| Formula | Symmetry | Method | Calculated band gap [eV] | experimental value |
|---|---|---|---|---|
| Sr2InO3H | No. 107 | DD-r²SCANH | 5.2 | - |
| CdP2 | P63/mmc | hybrid DFT (HSE06) | 0.0 | CdP2 (phase not stated): band gap 2.02 eV |